Computed values

With HSE, we obtain for Ti3In in Pm-3m (remark: doubtful) an average Fermi velocity of 3.105 10⁵ m/s.
With r²SCAN, we obtain for BaCuGe2 in R-3m an average Fermi velocity of 6.617 10⁵ m/s, a free-carrier plasma energy averaged over all directions of 4.137 eV, a Drude ħω_p (ab-plane component) of 4.452 eV, a Drude plasma frequency for light polarized along c of 3.421 eV, a product of resistivity and electron mean free path, averaged over directions of 21.39 10⁻¹⁶ Ω m² and an in-plane ρλ product of 19.21 10⁻¹⁶ Ω m².
Calculations on L12-ordered CrPt3 (biaxially strained by -0.75% in the (001) plane) with BEEF-vdW (remark: doubtful) yield an average Fermi velocity of 2.762 10⁵ m/s.
Calculations on SrHfAu2 in P4/mmm with r²SCAN+rVV10 (remark: doubtful) yield an average Fermi velocity of 4.270 10⁵ m/s.
With r²SCAN+rVV10, we obtain for NiAuBi2 in P-3m1 (using the NiAuSn2 cell parameters) (remark: doubtful) an average Fermi velocity of 8.097 10⁵ m/s.
With HSE, we obtain for GeSb in Fm-3m (remark: doubtful) an average Fermi velocity of 15.11 10⁵ m/s.
With AM05, we obtain for LaTi2Zn in P4/mmm (using the LaSc2Zn cell parameters) an average Fermi velocity of 1.989 10⁵ m/s.
Calculations on SrLa in P4/nmm with DFT-LDA (remark: doubtful) yield an average Fermi velocity of 1.900 10⁵ m/s.
Calculations on MgScSn2 in P4/mmm with MS-B86bl (remark: doubtful) yield an average Fermi velocity of 6.391 10⁵ m/s.
With r²SCAN+D3(BJ), we obtain for Ba2ZnCu in P4/mmm (remark: doubtful) an average Fermi velocity of 3.758 10⁵ m/s.
With BEEF-vdW, we obtain for ZrZn in P4/mmm (remark: doubtful) an average Fermi velocity of 2.901 10⁵ m/s, a free-carrier plasma energy averaged over all directions of 1.895 eV, a Drude ħω_p (ab-plane component) of 1.884 eV, a Drude plasma frequency for light polarized along c of 1.918 eV, a product of resistivity and electron mean free path, averaged over directions of 53.90 10⁻¹⁶ Ω m² and an in-plane ρλ product of 54.93 10⁻¹⁶ Ω m².
Calculations on TaSb2 in I4/mmm with GGA-PBEsol (remark: doubtful) yield an average Fermi velocity of 7.413 10⁵ m/s.
With AM05, we obtain for ScTiNbAu in P4mm (remark: doubtful) an average Fermi velocity of 2.932 10⁵ m/s.
Calculations on MgSn in Pm-3m with rVV10 (remark: doubtful) yield an average Fermi velocity of 12.88 10⁵ m/s.
With MS2, we obtain for Ir2InPb in P4/mmm (using the Ir2InGa cell parameters) (remark: doubtful) an average Fermi velocity of 7.639 10⁵ m/s.
Calculations on Ni2CuIn in P4/mmm with MS-B86bl (remark: doubtful) yield an average Fermi velocity of 3.764 10⁵ m/s.
With DFT-LDA, we obtain for LaYCu2 in P4/mmm (remark: doubtful) an average Fermi velocity of 4.136 10⁵ m/s.
Calculations on YRhC2 in Amm2 (+2% strain along [010], no Poisson relaxation) with r²SCAN (remark: doubtful) yield an average Fermi velocity of 3.685 10⁵ m/s.
With r²SCAN, we obtain for PdCd in Pm-3m (remark: doubtful) an average Fermi velocity of 8.364 10⁵ m/s.
Calculations on AgSn2 in R-3m with GGA-PBEsol (remark: doubtful) yield an average Fermi velocity of 10.02 10⁵ m/s.
Calculations on Zr3In in Pmmm with DFT-LDA (remark: doubtful) yield an average Fermi velocity of 2.713 10⁵ m/s.
Calculations on IrCu3 in Pmm2 with WC (remark: doubtful) yield an average Fermi velocity of 3.764 10⁵ m/s.
Calculations on YPd in Cmcm with GGA-PBEsol (remark: doubtful) yield an average Fermi velocity of 4.603 10⁵ m/s.
With TM, we obtain for NiAs-type ScTe (+3% [11-20] uniaxial strain) (remark: doubtful) an average Fermi velocity of 3.055 10⁵ m/s.
With GGA-PBEsol, we obtain for Y2InS in R-3m (using the Sc2InS cell parameters) (remark: doubtful) an average Fermi velocity of 4.197 10⁵ m/s.
With LDA (VWN), we obtain for SrPb2Bi in P4/mmm an average Fermi velocity of 6.254 10⁵ m/s.
Calculations on In in Cmcm with LDA (VWN) (remark: doubtful) yield an average Fermi velocity of 13.31 10⁵ m/s.
With HSE, we obtain for Sc2TeS in R3m (biaxially strained by +1% in the (11-20) plane) an average Fermi velocity of 3.311 10⁵ m/s, an energy relative to the unstrained structure of 2.423 meV/atom and a mean in-plane stress (negative in compression) of 1.837 GPa.
Calculations on TiPtNiZn in I-4m2 (-2.25% strain along [100], no Poisson relaxation) with r²SCAN yield an average Fermi velocity of 1.792 10⁵ m/s, an energy relative to the unstrained structure of 4.888 meV/atom and a uniaxial tensile stress (negative in compression) of -5.369 GPa.
Calculations on NbGa in Cmcm (-1% biaxial strain in the (010) plane) with HSEsol yield an average Fermi velocity of 5.020 10⁵ m/s, an energy relative to the unstrained structure of 3.597 meV/atom and a mean in-plane stress (negative in compression) of -3.669 GPa.
With mBEEF, we obtain for W3Ti in Fm-3m an average Fermi velocity of 6.045 10⁵ m/s.
With WC, we obtain for Ba2ZnAu in P3m1 (remark: doubtful) an average Fermi velocity of 2.663 10⁵ m/s.